We ran PET-OMAD-S (machine-learned potential) on a neutral Pd-on-Sb antisite in TiPd5Sb (P4/mmm) (28-atom cell, from the pure elements) and found that its formation energy is 1.71 eV. We ran vdW-DF2 on the Sc$_{\mathrm{Au}}^{0}$ defect (site 1 of 2) in ScAuO$_3$ (Cmmm, #65) (30-atom host supercell, chemical potentials taken from the elemental phases) (remark: doubtful: it includes the strain energy of another functional's geometry) and found that its formation energy is -9.46 eV. When the Ta$_{\mathrm{Nb}}^{0}$ defect in TaNbC (P3m1, #156) (27-atom host supercell, chemical potentials taken from the elemental phases) is calculated with optPBE-vdW (remark: doubtful: it includes the strain energy of another functional's geometry), the formation energy is -0.13 eV. When the Vac$_{\mathrm{S}}^{0}$ defect (site 2 of 3) in ZrSnS$_3$Te (P3m1, #156) (24-atom host supercell, chemical potentials taken from the elemental phases) is calculated with HSE06+D3(BJ) (remark: doubtful: it includes the strain energy of another functional's geometry), the formation energy is 2.19 eV.